DFT results

According to DFT (LDA), CuAlCl4 in P2/m, monoclinic (remark: doubtful) has a reciprocal of the direction-averaged inverse hole effective mass of 4.341 mₑ.
According to DFT (PBE), ordered W0.75Mo0.25 in P2/m, monoclinic has a DOS near EF (about ±0.2 eV) of 0.496 states/eV per atom and an average band velocity magnitude at EF of 7.172 10⁵ m/s.
At the LDA+U level, CuSnO2 in P4mm shows an average band velocity magnitude at EF of 3.492 10⁵ m/s.
At the DFT (PBEsol) level, TiTaVSi6 in P2, monoclinic (-1% biaxial strain parallel to (001)) shows a DOS near EF (about ±0.2 eV) of 0.281 states/eV per atom, an E_strained − E_unstrained of 4.058 meV/atom and an average in-plane stress (tensile positive) of -4.824 GPa.
At the DFT (PBEsol) level, ScGdCuO4 in Cmcm shows a calculated E_gap of 0.0 eV.
At the PBE+D3(BJ) level, tetragonal PbBi2Nb2O9 shows a ΔEf of -2.0 eV atom⁻¹.
According to DFT (LDA), Fe2CoNiB4 in Pm, monoclinic has a V/N of 7 A^3/atom.
According to hybrid DFT (HSE06), Ti2Si3C5 in P3m1 (-0.5% uniaxial strain along [0001]) (remark: doubtful: it includes the strain energy of another functional's geometry) has an E_strained − E_unstrained of 0.155 meV/atom.